nitrided SiO$_2$ film on a 4H-SiC(11$\bar{2}$0) substrate, C atom (bonded to 4 Si at 1.91 to 1.96 Å; 0.6 Å into the 4H-SiC from the interface) in a stack by HSE06 (remark: one small model of the interface) => net charge on C from ground-state IAO population analysis -1.08 e